Compound & Symmetry & Case & Theory & Result \\
\hline
tetragonal GaAl2Sb3 (gallium aluminum antimonide) & I-4m2 & - & LDA & C33 87.08 GPa; C44 41.32 GPa \\
FeCo3PtNi3 & P-4m2 & +1.6% uniaxial strain along [001], other dimensions held & PBEsol & average nearest-neighbor distance ⟨d_NN⟩ 2.488 angstrom; distance from platinum to the closest atom in its first coordination shell 2.527 angstrom; maximum first-shell bond length around platinum 2.559 angstrom \\